* Ga2O3 (R-3c), α-Al2O3 structure type, tensile axis ∥ [2-1-10], other σij = 0: r2SCAN distance between the Ga-O neighbours that the load stretches most (at 0% tensile strain) 2.076 Å, distance between the Ga-O neighbours that the load stretches most (at 1% tensile strain) 2.089 Å, distance between the Ga-O neighbours that the load stretches most (at 2.5% tensile strain) 2.109 Å, distance between the Ga-O neighbours that the load stretches most (at 5% tensile strain) 2.150 Å, distance between the Ga-O neighbours that the load stretches most (at 7.5% tensile strain) 2.203 Å, distance between the Ga-O neighbours that the load stretches most (at 10% tensile strain) 2.269 Å